First-principles data

* amorphous ternary oxide containing gallium and zinc in a mole ratio of 1 to 1, Ga atom (bonded to 4 O; 3.45 Å from the defect) at an O vacancy holding one H (charge -1; as H on metal; the missing O was bonded to 2 Ga and 1 Zn; nearest metals Ga at 1.2 Å, Ga at 1.8 Å, Zn at 2.1 Å, Ga at 3.4 Å and Ga at 3.7 Å): HSE06 on r2SCAN geometries (remark: such values missed their lab check; a learned potential made the glass; metals trap two of the electrons) ⁷¹Ga NMR quadrupolar coupling parameter C_Q 12.4 MHz
* amorphous In-Ga-Zn oxide (In:Ga:Zn = 3:2:1), O atom (bonded to 2 In and 1 Ga; 3.47 Å from the defect) at an O vacancy (charge 0; the missing O was bonded to 3 In; nearest metals In at 1.9 Å, In at 1.9 Å, In at 2.5 Å, In at 3.0 Å and Ga at 3.4 Å): LAK on r2SCAN geometries (remark: such values missed their lab check; a learned potential made the glass) ¹⁷O quadrupolar coupling constant C_Q 4.08 MHz
* NbOI₂-type phase of monolayer NbOI₂, at -2% strain along the halogen-bridged axis with the other axis held, in a form with no polar shift, on the polar form's lattice: HSE06 on r2SCAN+rVV10 geometries (remark: not checked against measurements) relative energy (polar phase set to zero) 58.50 meV per 8-atom cell
* clean Ta(110) surface, C atom (in C2H6N; bonded to 3 H and N; one of 2 alike) of the adsorbed product of the step Ti(NMe2)4 → Ti(NMe2)3* + NMe2*, surface coverage 0.81 nm⁻²: RPBE ΔSCF on r2SCAN+rVV10 geometries (remark: not checked against measurements; the product may have lower forms) core-level C 1s binding-energy shift (relative to C bonded to 3 H and N in gaseous Ti(NMe2)4, a mean over 8 such atoms, after adding the adsorbate-free surface's work function) -0.66 eV